hexagonal Zn3ScC2 (P6/mmm, No. 191) was studied in PBE, where its mass per unit volume equals 5.862 g/cm^3, its mean nearest-neighbour distance equals 2.336 angstrom, its lattice parameter a equals 5.160 angstrom, its c-axis lattice parameter equals 3.257 angstrom and its mean distance between the scandium site and the 20 closest atoms equals 3.050 angstrom.

Within rev-vdW-DF2, NiBr3 (R-3) is found to have a mass per unit volume of 5.063 g/cm^3, a mean nearest-neighbour distance of 2.440 angstrom, a lattice parameter a of 6.204 angstrom, a c-axis lattice parameter of 17.61 angstrom and a mean distance between the nickel site and the 6 closest atoms of 2.443 angstrom.

Within PBE, tetragonal ordered Mg0.5Zn0.5Cl2 (I41/amd, No. 141) is found to have a mass per unit volume of 3.031 g/cm^3, a mean nearest-neighbour distance of 2.737 angstrom, a lattice parameter a of 6.330 angstrom, a c-axis lattice parameter of 12.66 angstrom and a mean distance between the chlorine site and the 4 closest atoms of 2.741 angstrom.

cubic Ti2PbSrO6 (Fm-3m, No. 225) was studied in PBEsol, where its mass per unit volume equals 6.773 g/cm^3, its mean nearest-neighbour distance equals 2.115 angstrom, its lattice parameter a equals 7.814 angstrom and its mean distance between the lead site and the 12 closest atoms equals 2.763 angstrom.

NbZrGeO6 (P3m1) was studied in PBE, where its mass per unit volume equals 5.790 g/cm^3, its mean nearest-neighbour distance equals 2.038 angstrom, its lattice parameter a equals 3.558 angstrom, its c-axis lattice parameter equals 9.228 angstrom and its mean distance between the germanium site and the 8 closest atoms equals 2.364 angstrom.

Ba2BiNbO6 (Pmm2) was studied in rVV10, where its mass per unit volume equals 6.206 g/cm^3, its mean nearest-neighbour distance equals 2.149 angstrom, its lattice parameter a equals 4.129 angstrom, its lattice constant b equals 8.047 angstrom, its c-axis lattice parameter equals 5.416 angstrom and its mean distance between the barium site and the 6 closest atoms equals 2.831 angstrom.

Within PBE, trigonal Ru2Ge3 (P-3m1, No. 164) is found to have a mass per unit volume of 8.669 g/cm^3, a mean nearest-neighbour distance of 2.555 angstrom, a lattice parameter a of 4.074 angstrom, a c-axis lattice parameter of 5.599 angstrom and a mean distance between the ruthenium site and the 11 closest atoms of 2.735 angstrom. In the lab, Ru2Ge3 (orthorhombic Ru2Ge3 type, Pbcn) shows a density of 9.23 g/cm³ (X-ray density).

Within PBEsol, cubic HgMoTa2 (Fm-3m, No. 225) is found to have a mass per unit volume of 15.62 g/cm^3, a mean nearest-neighbour distance of 2.833 angstrom, a lattice parameter a of 6.543 angstrom and a mean distance between the mercury site and the 8 closest atoms of 2.833 angstrom.

Within LDA, zinc-blende CdSe (F-43m) (-1% uniaxial strain along [110]) is found to have a mass per unit volume of 5.854 g/cm^3, a mean nearest-neighbour distance of 2.602 angstrom, a shortest Se–neighbor distance in the first coordination shell of 2.602 angstrom, a largest Se–ligand distance in the first coordination shell of 2.604 angstrom and an average strain perpendicular to the loading direction of 0.361 %. Experiment gives unstrained CdSe (zincblende, F-43m) a density of 5.67 g/cm³.

Within rev-vdW-DF2, AlGaN2 (Pmma) is found to have a mass per unit volume of 3.361 g/cm^3, a mean nearest-neighbour distance of 1.816 angstrom, a lattice parameter a of 7.088 angstrom, a lattice constant b of 3.153 angstrom, a c-axis lattice parameter of 5.514 angstrom and a mean distance between the gallium site and the 3 closest atoms of 1.852 angstrom.

cubic cuprous sulfide (Pn-3m, No. 224) ((001) plane strained biaxially by +1.5%) was studied in r2SCAN, where its mass per unit volume equals 4.473 g/cm^3, its mean nearest-neighbour distance equals 2.126 angstrom, its shortest S–neighbor distance in the first coordination shell equals 2.126 angstrom, its largest S–ligand distance in the first coordination shell equals 2.126 angstrom and its lattice strain Δd/d_0 of the (001) planes equals -3.018 %. When unstrained Cu2S (chalcocite, P21/c) is measured, the density is 5.785 g/cm³.

Within PBEsol, BaSrAu10 (P6/mmm) (+0.8% uniaxial strain along [0001]) is found to have a mass per unit volume of 14.42 g/cm^3 and an average strain perpendicular to the loading direction of -0.295 %.

Within r2SCAN, Sr2FeNbO6 (P4/mmm) is found to have a mass per unit volume of 5.507 g/cm^3, a mean nearest-neighbour distance of 2.109 angstrom, a lattice parameter a of 3.965 angstrom, a c-axis lattice parameter of 8.056 angstrom and a mean distance between the strontium site and the 12 closest atoms of 2.827 angstrom.

cubic ordered Ti0.5Hf0.5O2 (F-43m, No. 216) was studied in PBEsol, where its mass per unit volume equals 2.992 g/cm^3, its mean nearest-neighbour distance equals 1.828 angstrom, its lattice parameter a equals 8.638 angstrom and its mean distance between the titanium site and the 4 closest atoms equals 1.807 angstrom. Measurements on Ti0.5Hf0.5O2 (Pbcn) find a density of 7.21 g/cm³.

Within PBE, trigonal InSc2N3 (P-3m1, No. 164) is found to have a mass per unit volume of 5.675 g/cm^3 and a mean nearest-neighbour distance of 2.273 angstrom.

Within PBE, hexagonal AlInSe3 (P63/mmc, No. 194) is found to have a mass per unit volume of 5.020 g/cm^3, a mean nearest-neighbour distance of 2.587 angstrom, a lattice parameter a of 4.217 angstrom, a c-axis lattice parameter of 16.26 angstrom and an average first-shell bond length around the Se site of 2.686 angstrom.

rhombohedral PbSiGeC (R3m, No. 160) was studied in PBE, where its mass per unit volume equals 6.460 g/cm^3, its mean nearest-neighbour distance equals 2.133 angstrom, its lattice parameter a equals 3.874 angstrom, its c-axis lattice parameter equals 18.98 angstrom and its mean distance between the lead site and the 3 closest atoms equals 2.382 angstrom.

Within PBEsol, cubic CuNi (Pm-3m, No. 221) is found to have a mass per unit volume of 9.384 g/cm^3, a mean nearest-neighbour distance of 2.413 angstrom, a lattice parameter a of 2.786 angstrom and a shortest interatomic distance involving Ni of 2.413 angstrom.

LiTiO2 (I41/amd) was studied in PBE, where its mass per unit volume equals 4.098 g/cm^3, its mean nearest-neighbour distance equals 2.035 angstrom, its lattice parameter a equals 4.069 angstrom, its c-axis lattice parameter equals 8.498 angstrom and its mean distance between the titanium site and the 6 closest atoms equals 2.061 angstrom. Experiment gives LiTiO2 (Fm-3m) a density of 3.8 g/cm³ (powder, cubic, disordered Li and Ti).

orthorhombic cadmium selenate (Cmcm, No. 63) was studied in PBE, where its mass per unit volume equals 4.656 g/cm^3, its mean nearest-neighbour distance equals 1.767 angstrom, its lattice parameter a equals 5.693 angstrom, its lattice constant b equals 8.684 angstrom, its c-axis lattice parameter equals 7.368 angstrom and its mean distance between the cadmium site and the 6 closest atoms equals 2.338 angstrom.

Within PBE, Sn3TlN (Pm-3m) is found to have a mass per unit volume of 8.075 g/cm^3, a mean nearest-neighbour distance of 2.657 angstrom, a lattice parameter a of 4.907 angstrom and a mean distance between the tin site and the 2 closest atoms of 2.453 angstrom.

orthorhombic ordered Nb0.5Ta0.5O2 (Pmn21, No. 31) was studied in r2SCAN, where its mass per unit volume equals 7.908 g/cm^3, its mean nearest-neighbour distance equals 1.991 angstrom, its lattice parameter a equals 2.905 angstrom, its lattice constant b equals 9.897 angstrom, its c-axis lattice parameter equals 4.935 angstrom and its mean distance between the tantalum site and the 6 closest atoms equals 2.033 angstrom.

hexagonal NbInC2 (P63mc, No. 186) was studied in PBE (remark: doubtful), where its mass per unit volume equals 6.151 g/cm^3 and its mean distance between the indium site and the 4 closest atoms equals 2.250 angstrom.

Within PBEsol, trigonal NbVN (P3m1, No. 156) is found to have a mass per unit volume of 7.327 g/cm^3, a mean nearest-neighbour distance of 2.049 angstrom, a lattice parameter a of 2.995 angstrom, a c-axis lattice parameter of 4.605 angstrom and a mean distance between the vanadium site and the 3 closest atoms of 2.005 angstrom.